DFT results

## PbGeS3 (No. 14)
r2SCAN+rVV10 results
b-axis hole effective mass: 0.47 m_0
hole mass along an axis tilted 15° from [10−1]: 1.3 m_0
hole mass along an axis tilted 12° from [101]: 4.8 m_0

## BiBaK (No. 194)
r2SCAN+rVV10 results
effective hole mass parallel to the ab plane: 0.39 m_0
effective hole mass along the crystallographic c axis: 0.074 m_0

## AuNa3O2 (No. 72)
r2SCAN meta-GGA results
effective hole mass along the crystallographic c axis: 0.19 m_0
effective mass of holes in the a direction: 2.1 m_0
b-axis hole effective mass: 5.2 m_0

## RhIn3Li3O8 (No. 166)
r2SCAN meta-GGA results
effective hole mass parallel to the ab plane: 6.3 m_0
effective hole mass along the crystallographic c axis: 27 m_0

## V2O3F (No. 63)
r2SCAN+U results
b-axis hole effective mass: 1.5 m_0
effective mass of holes in the a direction: 2.5 m_0
effective hole mass along the crystallographic c axis: 7.4 m_0

## CoCdBr4 (No. 20)
r2SCAN+U+rVV10 results
b-axis hole effective mass: 3.8 m_0
effective mass of holes in the a direction: 4.4 m_0
effective hole mass along the crystallographic c axis: 8.8 m_0

## LiNaAs2S4 (No. 1)
r2SCAN meta-GGA results
hole effective mass at 8° from the normal to the ac plane: 0.89 m_0
hole mass along an axis tilted 24° from [10−1]: 1.0 m_0
hole band mass in a direction inclined at 5° to [100]: 2.6 m_0

## RuAs3O9 (No. 2)
r2SCAN meta-GGA results
effective mass of holes in the a direction: 3.0 m_0

## PtRb2S2 (No. 71)
r2SCAN+rVV10 results
effective mass of holes in the a direction: 0.75 m_0
b-axis hole effective mass: 1.3 m_0
effective hole mass along the crystallographic c axis: 8.8 m_0

## InMnFrF6 (No. 74)
r2SCAN+U results
effective mass of holes in the a direction: 15 m_0

## TlHP2O7 (No. 14)
r2SCAN meta-GGA results
b-axis hole effective mass: 4.1 m_0
effective mass of holes at 4° to the ab-plane normal: 11 m_0
hole band mass in a direction inclined at 4° to [100]: 41 m_0

## C2H12N2O7P2 (No. 2)
r2SCAN+rVV10 results
hole mass along an axis tilted 20° from [10−1]: 4.8 m_0
hole mass along an axis tilted 15° from [111]: 22 m_0

## Ba3Sc4O9 (R-3)
r2SCAN meta-GGA results
effective hole mass parallel to the ab plane: 1.4 m_0
effective hole mass along the crystallographic c axis: 4.5 m_0

## BeRb3F5 (No. 140)
r2SCAN meta-GGA results
effective hole mass parallel to the ab plane: 3.3 m_0
effective hole mass along the crystallographic c axis: 8.1 m_0

## YOHSe (No. 11)
r2SCAN meta-GGA results
b-axis hole effective mass: 0.38 m_0
effective mass of holes in the a direction: 1.0 m_0
hole effective mass mh* normal to the (001) plane: 26 m_0

## Bi10O24Se3 (No. 5)
r2SCAN meta-GGA results
hole effective mass at 7° from the normal to the bc plane: 2.5 m_0
hole effective mass mh* at 7° from [001]: 14 m_0
b-axis hole effective mass: 21 m_0

## AlInBa2Te5 (No. 36)
r2SCAN+rVV10 results
effective hole mass along the crystallographic c axis: 0.93 m_0
effective mass of holes in the a direction: 0.96 m_0
b-axis hole effective mass: 2.1 m_0

## RuTlF5 (No. 15)
r2SCAN meta-GGA results
effective hole mass along the crystallographic c axis: 3.1 m_0
b-axis hole effective mass: 9.1 m_0
mh* normal to the bc plane: 44 m_0

## Ni2Cd2PbO6 (No. 12)
r2SCAN+U results
effective mass of holes in the [101] direction: 1.1 m_0
b-axis hole effective mass: 6.6 m_0

## AlSrIO6 (No. 163)
r2SCAN meta-GGA results
effective hole mass parallel to the ab plane: 9.5 m_0
effective hole mass along the crystallographic c axis: 8.6 m_0

## MgWO4 (C2/c)
r2SCAN+rVV10 results
hole band mass in a direction inclined at 8° to [100]: 1.2 m_0
effective mass of holes at 8° to the ab-plane normal: 2.2 m_0
b-axis hole effective mass: 19 m_0

## Y3ErS6 (No. 148)
r2SCAN+rVV10 results
effective hole mass parallel to the ab plane: 1.0 m_0
effective hole mass along the crystallographic c axis: 1.7 m_0

## AlBa2LiO4 (No. 11)
r2SCAN meta-GGA results
b-axis hole effective mass: 2.8 m_0
hole mass along an axis tilted 4° from [101]: 5.0 m_0

## KAlC2O6 (No. 148)
r2SCAN meta-GGA results
effective hole mass parallel to the ab plane: 5.9 m_0